Computed values

Hf(HBr)NBr adsorbed on the Hf/N termination of HfN(100) was studied in rev-vdW-DF2 (remark: the program warned about an electronic state), where its shortest Hf-N distance (adsorbate Hf, surface N) equals 2.17 angstrom, its shortest Hf_ads–Hf_surf distance equals 3.00 angstrom, its shortest Br-Hf distance (adsorbate Br, surface Hf) equals 2.83 angstrom, its shortest N-Hf distance (adsorbate N, surface Hf) equals 2.00 angstrom, its maximum Hf-Br bond length within the adsorbate equals 2.67 angstrom and its Br–H bond length in the adsorbate equals 1.67 angstrom.